HfCl4-adsorbed α-cristobalite SiO2 (101) surface, 4.9 single silanol groups/nm², 0.61 intact molecules per nm² by ωB97M-V//r2SCAN+rVV10 (remark: the same calculation in r2SCAN+rVV10 missed its lab check) → adsorption energy (negative if bound) -1.26 eV
van der Waals stack of two identically oriented H-MoTe2 monolayers arranged as AbA BcB, notation starts at the bottom, capitals mark anions, charge added by symmetric dual gating, carriers thermalized at 300 K, structure kept fixed, step is the potential change from the lower vacuum to the upper, each extrapolated to the plane centered between the outermost atoms by LDA (remark: the same calculation in r2SCAN+rVV10 missed its lab check) → electrostatic potential step with 3×10¹³ holes per cm² -54.5 mV, electrostatic potential step with 1×10¹³ holes per cm² -64.9 mV, electrostatic potential step with 0.3×10¹³ holes per cm² -68.1 mV, electrostatic potential step with no carriers -69.4 mV, electrostatic potential step with 0.3×10¹³ electrons per cm² -65.7 mV, electrostatic potential step with 1×10¹³ electrons per cm² -57.9 mV
formation of Hhfac* and NH2NH* from hfac* and N2H4* on Ru(0001), Hhfac: hexafluoroacetylacetone (enol), hfac: hexafluoroacetylacetonate by optB88-vdW//rev-vdW-DF2 (remark: the same calculation in rev-vdW-DF2 missed its lab check; a lower minimum lies just before the saddle) → activation barrier from the separately adsorbed reactants 0.27 eV
monoclinic HfO2 (space group P21/c), Na on Hf's site, charge -2, spin 1/2, about C1 symmetry, nucleus: Hf with 7 O at 2.05 to 2.23 Å, 3.16 Å from the atom with the most spin by HSE06 (remark: this charge is never the stable one; the isotropic part lacks core polarization) → principal ¹⁷⁷Hf hyperfine value (smallest in size) -4.40 MHz, principal ¹⁷⁷Hf hyperfine value (middle in size) -4.43 MHz, principal ¹⁷⁷Hf hyperfine value (largest in size) -4.95 MHz
bare Mo(110), surface Mo atom (bonded to H and 10 Mo, and to Ge of the adsorbate; level with the adsorbate-free surface's top heavy atom; one of 3 alike) beside reacted GeH4 (split into GeH (on Mo) and 3 × H (on Mo)), coverage 0.89 per nm² by r2SCAN ΔSCF on r2SCAN+rVV10 geometries (remark: its lab check passed, but had no case like this; other products may be lower) → core-level Mo 3d5/2 binding energy (from the Fermi level, calibrated to one measured line) 227.71 eV, core-level Mo 3d5/2 binding-energy shift (relative to the substrate's own line) -0.18 eV, initial-state part of the Mo 3d5/2 shift (relative to the substrate's own line) -0.12 eV, final-state (screening) part of the Mo 3d5/2 shift (relative to the substrate's own line) -0.06 eV
the gas-phase dissociative ionization e⁻ + AlBr3(py) → AlBr3⁺ + pyridine + 2 e⁻, py: pyridine by B2GP-PLYP-D3(BJ)//ωB97X-D3(BJ) (remark: not checked against measurements) → thermochemical threshold energy at 0 K 12.18 eV
hydroxylated bixbyite In2O3(111), with 3.4 bridging OH per nm², after replacing 2.3 OH per nm² by F, 1.78 nm² cell by r2SCAN+rVV10 (remark: from a provisional projection) → mean ICOHP of the intact back bonds to O before the modification (surface In bonded to 1 F of the added atoms) -3.46 eV, mean ICOHP of the intact back bonds to O after the modification (surface In bonded to 1 F of the added atoms) -3.50 eV
amorphous Si3N4 with 4.3 NH2 and 4.3 NH per nm², reaction [C2H3O2]* + Hf(MeCp)2Me2 → Me* + [C2H3O2]Hf(MeCp)2Me (Hf(MeCp)2Me2 = dimethylbis(methylcyclopentadienyl)hafnium) at a full inhibitor layer of acetic acid (bound by AcOH + NH2* → C2H3O2* + NH3; 4.3 per nm²), less one molecule per cell,, 1.16 nm² cell by HSE06-D3(BJ)//r2SCAN+rVV10 (remark: not checked against measurements; crowded by its periodic images; from a constrained structure, not a true saddle; its edge-sharing tetrahedra may be unusually reactive; one patch of a glass that a learned potential made; the slab has a lower form) → activation barrier (from the adsorbed state) 1.78 eV
gaseous Pd(EtCp)2 by ωB97M-V//PBE0-D3(BJ) (remark: a ground state's spin is unsure) → energy of the singlet relative to the triplet 1.1 kJ/mol
Al(CH3)BrCl* ⟶ Al(CH3)Br* + Cl* at the Al-terminated (110) facet of γ-phase TiAl by harmonic transition-state theory on RPBE//rev-vdW-DF2 → log10 of the forward rate constant in s⁻¹ (200 °C) 10.5, log10 of the forward rate constant in s⁻¹ (300 °C) 10.9, log10 of the forward rate constant in s⁻¹ (400 °C) 11.2, log10 of the backward rate constant in s⁻¹ (300 °C, per site at unit coverages) 11.7, log10 of the reaction probability per collision from the gas (300 °C) 0.0
Ir(111) at a terrace loading of 3.9 Br/nm², etch step *IrBr2 + *Br → IrBr3(g) (the Ir is an adatom, and takes Br from the terrace), in-plane supercell area: 1.02 nm2 by RPBE//r2SCAN+rVV10 (remark: not checked against measurements; a higher saddle may lie on the way; the saddle may be that of another motion) → activation barrier 0.12 eV, reverse barrier (from the adsorbed products) 0.09 eV
Cu substituting for Co at the coincidence interface of Si-terminated CoSi2(111) with Ti(0001), substituting on the most open Co site, one solute atom per 0.86 nm², matched at 7:12 surface cells, rotated by 10.9°, Ti strained by -2.2% and -2.2% by r²SCAN (remark: not checked against measurements; an idealized interface, with no sites tried inside the Ti; the partner has distorted; the host has moments that may be an artifact; the interface was relaxed in a higher electronic state) → segregation energy from a substitutional site in bulk CoSi2 (negative if bound) -0.01 eV